Calculated properties

Q: What does DFT (PBEsol) give for In_Hf (next to 2 S, 2 Se and 2 Te) in Hf2S2SeTe [Pm, #6] (1 in 8) (remark: doubtful: it includes the strain energy of another functional's geometry)?
A: The substitution energy is 3.25 eV.

Task: estimate the r2SCAN+D4+SOC result for Au substituting for Cu (site 2 of 2) in Cu3In [I4/mmm] (1 in 24) (remark: doubtful: it includes the strain energy of another functional's geometry).
Answer: substitution energy -0.20 eV

Task: estimate the DFT-LDA result for Al_Cd in Rb2CaCdF6 [Fm-3m, #225] (1 in 4) (remark: doubtful: it includes the strain energy of another functional's geometry).
Answer: substitution energy -2.66 eV

Q: What does DFT-LDA give for Sr_K in RbKHgTe [F-43m, #216] (1 in 8) (remark: doubtful: it includes the strain energy of another functional's geometry)?
A: The substitution energy is -0.15 eV.